Simulation summary

crystal & symmetry & case & functional & d$_{min}$(In–N), q = -2 [Å] & magnitude of the In displacement from its lattice site for defect charge -2 [Å] \\
\hline
Al$_7$BN$_8$ & Cm, monoclinic & substitutional indium on the aluminum site, ordered-alloy cell, site 4b, N coordination number 4, mean interatomic distance to these N atoms 1.90 Å & r2SCAN & 2.13 & 0.22 \\